## glassy Si₀.₅Al₀.₃₇Ca₀.₁₃O₁.₄₄N₀.₁₆
r2SCAN with HSE06's shift results
remark: a learned potential made the glass
calculated band gap energy by the Tauc method: 6.139 eV
RI at 633 nm: 1.645

## glassy Ta₂O₅–HfO₂–Nb₂O₅ (37 mol% Ta₂O₅, 51.9 mol% HfO₂, 11.1 mol% Nb₂O₅)
r2SCAN+rVV10 results
remark: a learned potential made the glass
gravimetric density: 7.805 g cm⁻³
tensile modulus: 119.115 GPa
avg. CN of cations: 6.033
average distance between bonded atoms: 2.025 angstrom
ΔEf: -3.223 eV per atom

## non-crystalline Co₆₅B₂₅Ta₁₀
DFT-r2SCAN results
remark: a learned potential made the glass; this method failed its lab check
lattice component of the thermal conductivity at 300 K: 0.71 W/m-K

## glassy Ta₂O₅–Y₂O₃ (50 mol% Ta₂O₅, 50 mol% Y₂O₃)
r2SCAN+rVV10 results
remark: a learned potential made the glass
κ_min (Cahill-Pohl, 300 K): 0.86 W/m-K
Cahill-Pohl minimum thermal conductivity at high temperature: 0.95 W/m-K
longitudinal sound velocity: 4.69 km/s
transverse speed of sound: 2.44 km/s